Calculated properties

rev-vdW-DF2//r²SCAN+rVV10 run on rearranged form of bare monoclinic ZrO2(001), after adsorbing 0.9 HF per nm², reaction HF(g) → HF(surface, split or whole), 1.07 nm² cell (remark: not checked against measurements) finished: integral reaction energy at this coverage, averaged from zero coverage = -2.49 eV
r²SCAN on HSE06 geometries run on w-aluminum nitride, Li_{Al}–Ga_{Al} pair, charge +1, spin 3/2, about Cs symmetry, nucleus: Al with 4 N at 1.87 to 1.90 Å, 1.9 Å from the atom with the most spin, mean of 2 alike finished: ²⁷Al nuclear quadrupole coupling constant (NQCC) = 3.39 MHz, spin density integrated over the atom's Voronoi cell = -0.004 electrons
RPBE//r²SCAN+rVV10 run on fluorine-terminated diamond(100) (2×1), a single F on every dimer atom, etch step H(g) → H (on its neighbour C), with the surface's C-C parted (the first reaction of H• near the C-C back bond of (*C)2(*CF)CF), 1.01 nm² surface cell (remark: r2SCAN+rVV10 missed its lab check on barriers; a higher saddle may lie on the way; another bond may react more easily; semilocal DFT tends to lower or remove radicals' barriers) finished: forward activation barrier starting from the adsorbed reactant = 1.72 eV, energy of the transition state relative to the isolated reactants = 1.74 eV, activation energy of the reverse reaction = 0.83 eV
rev-vdW-DF2 run on unfunctionalized NiAl(110), ordered monolayer of the phosphonic acid C10H6F17O3P (R-PO(OH)2 → RPO3H* + ½ H2, R = 1H,1H,2H,2H-perfluorodecyl), areal density 2.47 nm⁻², 2-molecule supercell finished: number of tail bonds in the gauche conformation = 1 per cell, number of adsorbate–surface bonds averaged over the molecules = 2 per molecule, average O–Al bond length (molecule–surface) = 1.88 Å
PBEsol on HSE06 geometries run on wurtzite gallium(III) nitride, V_{N}–Sn_{Ga} pair, charge +1, spin 1/2, about C1 symmetry, nucleus: Ga with 4 N at 1.93 to 1.95 Å, 6.51 Å from the atom with the most spin (remark: the isotropic part lacks core polarization) finished: A_iso(⁶⁹Ga) = 61.7 MHz, b(⁶⁹Ga) (axial hf term, A∥ = a + 2b) = 2.14 MHz
HSE06 run on Pca2₁ ZrO2 with 18.8% Tb on cation sites, compensated by vacancies on 4.69% of O sites, stress-free, one Zr26Tb6O61 SQS, monodomain, 1 = long axis, 3 = polarization direction with fluorite as the nonpolar reference (remark: not checked against measurements; the polar phase is strongly distorted; a more distorted form of the stress-free polar phase is lower) finished: second-order elastic constant C44 = 66 GPa, second-order elastic constant C55 = 53 GPa, second-order elastic constant C66 = 73 GPa
r²SCAN run on amorphous InGaZnO4 (cooled at 270 K/ps), O atom (bonded to 2 Ga and 1 Zn; 3.34 Å from the defect) at interstitial H (charge +1; as a hydroxyl; nearest metals Zn at 2.3 Å, Zn at 2.5 Å, Ga at 2.7 Å, Ga at 3.0 Å and In at 3.0 Å) (remark: not checked against measurements; a learned potential made the glass; without the cell's charged background, about 0.2 eV higher per unit of positive charge; with the core hole its sign may differ) finished: initial-state oxygen 1s core-electron binding energy minus its mean value in the film without defects = 0.21 eV, initial-state chemical shift of the O 1s XPS binding energy from the same atom's defect-free value = -0.03 eV
harmonic transition-state theory on optB88-vdW//rev-vdW-DF2 run on reaction HI* + F* → HF* + I* on Ir(111) precovered with 13.6 F per nm², surface cell area 1.03 nm² (remark: the same calculation in rev-vdW-DF2 missed its lab check on clean surfaces' barriers; an adsorbed state may be short-lived; the path may rise further; only an estimate, as no saddle converged; may be too fast, as any rise to the separated fragments isn't counted) finished: base-10 logarithm of the per-site forward rate constant in s⁻¹ at 200 °C and unit coverages = 13.0, base-10 logarithm of the per-site forward rate constant in s⁻¹ at 300 °C and unit coverages = 13.1, base-10 logarithm of the per-site forward rate constant in s⁻¹ at 400 °C and unit coverages = 13.1
LAK on r²SCAN geometries run on amorphous In-Ga oxide (In:Ga = 1:1), O atom (bonded to 2 In and 2 Ga at 1.93 to 2.20 Å), defect-free, quenched sample 6 (remark: such values missed their lab check; a learned potential made the glass) finished: ¹⁷O quadrupolar coupling constant C_Q = -2.31 MHz
PBEsol ΔSCF on r²SCAN+rVV10 geometries run on α-cristobalite SiO2(101) with 4.9 single silanols per nm², C atom (bonded to 3 H and Ga; one of 2 alike) of intact adsorbed GaMe2Cl, coverage 0.61 per nm² (remark: its lab check passed, but had no case like this) finished: C 1s BE (vs. E_vac of the adsorbate-free surface, one-point calibration to experiment) = 289.40 eV
RPBE on rescaled r²SCAN geometries run on cobalt disilicide in Fm-3m, No. 225, brittle cleavage along a (111) sheet of Hf solutes occupying Co lattice sites, fluorite prototype, 2.05 Hf/nm² or 1 per 4 primitive cells in the plane, uncharged cell, cleavage between planes with d = 1.53 Å, Si outermost on both fracture surfaces (remark: not checked against measurements) finished: change in rigid work of separation per Hf atom relative to the pure crystal = -0.65 eV, ideal cleavage strength (rigid separation, estimated at the opening where the r2SCAN stress peaks) = 24.0 GPa, relative change in maximum cleavage stress with respect to the pristine crystal, estimated at the separation where the r²SCAN traction peaks = -4.6 %
TASK on r²SCAN geometries run on rutile GeO2:Ti (P42/mnm) with Ti_Ge on 6.25% of Ge sites, 2.2×10²¹ cm⁻³, neutral dopants in a periodic supercell, undoped r2SCAN lattice parameters, without SOC (remark: not checked against measurements) finished: mean energy of the second-lowest Ti d level in the conduction band above the valence band edge = 6.25 eV, bottom of the second Ti d level from the bottom in the conduction band, referenced to the valence band maximum = 5.72 eV, top of the next-to-lowest Ti d band inside the conduction band, referenced to the VBM = 7.42 eV, filling of the second-lowest Ti d level in the conduction band = 0.0 %, fraction on the titanium atom of the second-lowest Ti d level in the conduction band = 46 %
r²SCAN+rVV10 run on polar orthorhombic (Pca21) Hf0.5Zr0.5O2 with Sc on 9.38% of the cation sites and V on 9.38% of the cation sites, stress-free, one quasi-random Hf13Zr13Sc3V3O64 cell, single domain, axis 1 the long one and 3 along the polarization as counted from fluorite (remark: not checked against measurements) finished: second-order elastic constant C44 = 74 GPa, second-order elastic constant C55 = 30 GPa, second-order elastic constant C66 = 70 GPa
r²SCAN+rVV10 run on pristine (001) facet of C54-type TiSi2, surface Ti atom (bonded to 8 Si, and to F of the adsorbate; level with the adsorbate-free surface's top heavy atom) beside intact adsorbed CF3, areal coverage of 0.64 per square nanometer (remark: the thin slab distorts; the surface is metastable, as it has a lower form) finished: shortest Ti–Si bond length = 2.57 Å, maximum Ti–Si bond length = 2.96 Å, Ti(surface)-F(adsorbate) bond distance = 2.24 Å
r²SCAN run on amorphous mixed oxide of indium, gallium and zinc in the atomic proportions 2:1:3, Zn atom (bonded to 4 O; 3.92 Å from the defect) at interstitial H (charge +1; as a hydroxyl; nearest metals In at 2.5 Å, In at 2.6 Å, Ga at 2.6 Å, Zn at 2.7 Å and In at 2.7 Å) (remark: not checked against measurements; a learned potential made the glass; without the cell's charged background, about 0.2 eV higher per unit of positive charge; with the core hole its sign may differ) finished: initial-state zinc 1s core-electron binding energy minus its mean value in the film without defects = -0.08 eV, initial-state chemical shift of the Zn 1s XPS binding energy from the same atom's defect-free value = 0.12 eV
HSE06 on r²SCAN geometries run on amorphous mixed oxide of indium, gallium and zinc in the atomic proportions 5:1:3, O atom (bonded to 4 In; 3.04 Å from the defect) at interstitial H (charge -1; as H on metal; nearest metals In at 2.0 Å, In at 2.0 Å, Zn at 2.6 Å, Zn at 3.0 Å and Ga at 3.2 Å) (remark: such values missed their lab check; a learned potential made the glass; usually not the lowest form at this charge) finished: ¹⁷O quadrupolar coupling constant C_Q = -2.52 MHz
PBEsol ΔSCF on r²SCAN+rVV10 geometries run on a-HfO2 with OH coverage of 6.7 nm⁻², I atom (bonded to Ti; accepting 2 H bonds from O; one of 3 alike) of intact adsorbed TiI4, areal coverage of 0.84 per square nanometer (remark: not checked against measurements; one small patch, and a learned potential made the glass) finished: core-level I 3d5/2 binding-energy shift (relative to I bonded to Ti in gaseous titanium tetraiodide) = -2.57 eV
PBE0-D3(BJ)//ωB97X-D3(BJ) run on gaseous ZrCl4(NCMe), name: (acetonitrile)tetrachlorozirconium (remark: not checked against measurements; the ion may have a lower form) finished: adiabatic electron affinity EA_ad (anion undergoes rearrangement) = 1.51 eV
HSE06 on r²SCAN geometries run on amorphous In-Zn oxide (In:Zn = 1:1), O atom (bonded to 1 In and 3 Zn; 2.94 Å from the defect) at an O vacancy holding one H (charge -1; as H on metal; the missing O was bonded to 3 In; nearest metals In at 2.1 Å, In at 2.2 Å, In at 2.3 Å, Zn at 3.1 Å and Zn at 3.2 Å) (remark: such values missed their lab check; a learned potential made the glass; it may ionize in a larger cell; metals trap two of the electrons, and in HSE06 such forms are almost never as stable as charge +1; the sign means little, as η is near 1) finished: ¹⁷O quadrupolar coupling constant C_Q = 1.59 MHz
DD-PBE0 on HSE06 geometries run on 4H-silicon carbide in P63mc, No. 186, silicon-site vanadium neighboring a carbon antisite on the silicon site, 4H polytype, charge -1, spin 1, on the quasi-cubic site of Si and the quasi-cubic site of Si, about C1 symmetry, nucleus: V with 4 C at 2.01 to 2.05 Å, part of the defect and with the most spin (remark: transition-metal guests' couplings missed their lab check; the orbital term is left out, and may be large) finished: A_iso(⁵¹V) = -62.9 MHz, vanadium-51 axial hyperfine parameter b (with A∥ = a + 2b) = 7.17 MHz
LAK with a full core hole on r²SCAN geometries run on amorphous mixed oxide of indium, gallium and zinc in the atomic proportions 2:1:1, O atom (neighbours Ga at 1.85 Å (which has 4 O), Zn at 1.91 Å (4 O), In at 2.23 Å (5 O), In at 2.24 Å (6 O); 3.13 Å from the defect) at an O vacancy (charge +2; the missing O was bonded to 1 In and 2 Ga; nearest metals Ga at 1.7 Å, Ga at 2.2 Å, In at 2.3 Å, Zn at 3.1 Å and In at 3.3 Å), 1 eV broadening, energies calibrated against the measured ZnO peak (remark: not checked against measurements; a learned potential made the glass; includes a lasting rearrangement of the glass) finished: σ_peak (O K-edge absorption, 1st of 5 peaks) = 0.82 Mb, O K-edge XANES peak height (absolute cross section, 2nd of 5 peaks) = 0.93 Mb, absolute height of the 3rd of 5 oxygen K-edge absorption peaks = 0.84 Mb, peak absorption cross section σ_peak at the oxygen K edge (4th peak out of 5) = 0.56 Mb, peak absorption cross section σ_peak at the oxygen K edge (5th peak out of 5) = 0.36 Mb
PBEsol ΔSCF on r²SCAN geometries run on cubic indium(III) phosphide in F-43m, No. 216, P_{In}–P_{In} pair, charge +2, atom: P with 4 P at 2.23 to 2.26 Å, part of the defect (remark: such values missed their lab check, which had only other elements; one k-point can split like atoms by about 0.3 eV) finished: P 2p binding energy shift with respect to the pristine bulk = 2.76 eV
PBE0-D3(BJ)/SMD//B3LYP-D4 run on oxidation of the Al–N bond in the AlN cluster model AlCl2(H2O)-NH2 by H2O2 in aqueous solution, stepwise oxidative pathway, 1 M etchant, 3 added explicit waters (remark: this method missed its lab check; includes the metal's uptake of water; the metal may hold too few waters) finished: ΔG of the reactant complex vs. separated reactants (25 °C) = 3.1 kJ/mol, ΔG at 25 °C from the separated reactants to the first transition state (Al–O bond formation with hydrogen transfer) = 52.2 kJ/mol, Gibbs free energy of the intermediate (bond intact, new non-water ligand on the metal) relative to the separated reactants at 25 °C = 7.6 kJ/mol, relative free energy of TS2 with respect to the isolated reactants (N-O formation, Al-N and O-O bond cleavage, transfer of 2 H, at 25 °C) = 148.2 kJ/mol, Gibbs free energy of the product complex relative to the separated reactants at 25 °C = -106.9 kJ/mol
ωB97X-D3(BJ) run on gaseous LaCp2(SiH3), name: bis(cyclopentadienyl)(silyl)lanthanum finished: Hirshfeld partial charge on lanthanum = 0.65 e, net Hirshfeld charge per cyclopentadienyl (Cp) ligand = -0.14 e, net charge on the silyl ligand from Hirshfeld analysis = -0.36 e
r²SCAN ΔSCF run on amorphous Ga-Zn mixed oxide with a molar Ga-to-Zn ratio of 1:5, O atom (neighbours Zn at 1.86 Å (which has 3 O), Zn at 1.99 Å (4 O), Zn at 2.05 Å (4 O), Zn at 2.08 Å (5 O); 4.0 Å from the defect) at interstitial H (charge -1; as H on metal; nearest metals Zn at 1.6 Å, Zn at 1.7 Å, Zn at 3.1 Å, Zn at 3.5 Å and Ga at 3.5 Å) (remark: not checked against measurements; a learned potential made the glass; usually not the lowest form at this charge; includes a lasting rearrangement of the glass; without the cell's charged background, about 0.2 eV higher per unit of positive charge) finished: ΔEB(O 1s) with respect to the pristine-film O average = 0.03 eV
LAK with a full core hole on r²SCAN geometries run on amorphous mixed oxide of indium, gallium and zinc in the atomic proportions 1:1:2, O atom (neighbours Zn at 1.88 Å (which has 3 O), Zn at 1.99 Å (4 O), In at 2.25 Å (6 O), In at 2.53 Å (5 O); 2.4 Å from the defect) at an O vacancy (charge +2; the missing O was bonded to 1 Ga and 3 Zn; nearest metals Zn at 2.1 Å, Zn at 2.3 Å, Ga at 2.9 Å, Zn at 2.9 Å and Zn at 3.4 Å), 1 eV broadening, energies calibrated against the measured ZnO peak (remark: such values missed their lab check; a learned potential made the glass) finished: leading-edge position of the O K-edge XAS at σ_abs = 0.25 Mb = 531.57 eV, intensity-weighted mean energy of the O K-edge absorption (528–548 eV) = 538.01 eV, photon energy of the 1st of 3 absorption maxima at the oxygen K edge = 533.1 eV, E_peak (O K-edge XAS, 2nd of 3 peaks) = 537.3 eV, O K-edge absorption peak energy (3rd of 3 peaks) = 542.2 eV
HSE06 on r²SCAN geometries run on amorphous mixed oxide of indium, gallium and zinc in the atomic proportions 1:3:2, O atom (bonded to 3 Ga; 3.57 Å from the defect) at an O vacancy (charge 0; the missing O was bonded to 2 Ga and 1 Zn; nearest metals Ga at 1.7 Å, Ga at 1.7 Å, Zn at 2.8 Å, Ga at 3.2 Å and Ga at 3.3 Å) (remark: such values missed their lab check; a learned potential made the glass) finished: ¹⁷O quadrupolar coupling constant C_Q = 6.58 MHz
rev-vdW-DF2//r²SCAN+rVV10 run on LaF3 (0001), reaction La* + 3 F* + NH3(g) → La vacancy + LaF2(NH2)(g) + HF(g) at a top La atom (originally bonded to 9 F), 1.33 nm² surface cell (remark: r2SCAN+rVV10 missed its lab check on which materials etch) finished: overall reaction energy, normalised to the number of atoms removed = 6.85 eV
rev-vdW-DF2 on r²SCAN+rVV10 geometries run on Si40O40N18C10H14 model of amorphous SiOCN with 11 at.% hydrogen, reaction Si-C + HCl → Si-Cl + H-C of one molecule with one Si-C bond, attack on Si bonded to 2 O and 2 C, cleaving one typical 1.88 Å bond to C that carries 2 H and 2 Si, at 106°, 107° and 120° to that bond (remark: the same calculation in r2SCAN+rVV10 missed its lab check on reaction energies; the glass is a bond-switching model) finished: E(product) − E(empty glass) − E(free molecule) = 0.04 eV
r²SCAN run on tantalum mononitride in P-6m2, No. 187, point defect Cd_{N} (remark: not checked against measurements; a structure wasn't relaxed in its final electronic state; may not be converged with the cell's size) finished: dissolution energy of Cd with bulk Cd and N2 as reference states = 14.03 eV
PBE0-D4//rev-vdW-DF2 run on solid Fe(C6H6O)(CO)3 (C6H6O has SMILES C=c1ccoc1=C), molecular crystal, space group P2/c, Z = 4 in the primitive cell (remark: the same calculation in rev-vdW-DF2 missed its lab check on differences between like compounds; melting and decomposition are ignored; this method overstates metal-organics' vapor pressures, on average over tenfold) finished: base-10 logarithm of the vapor pressure in Pa at -25 °C = 1.2, base-10 logarithm of the vapor pressure in Pa at 25 °C = 3.6, base-10 logarithm of the vapor pressure in Pa at 75 °C = 5.4, solid–vapour equilibrium temperature at 1 Torr = 265 K
r²SCAN run on MgZnO2 (Pmc21) with Hf on 6.25% of the Mg sites (1.3×10²¹ cm⁻³), ordered alloy, periodic array of neutral dopants, at the undoped r2SCAN lattice, no spin-orbit coupling (remark: not checked against measurements) finished: Fermi level relative to the conduction band minimum of the undoped host at the same electron concentration with a jellium background = 1.576 eV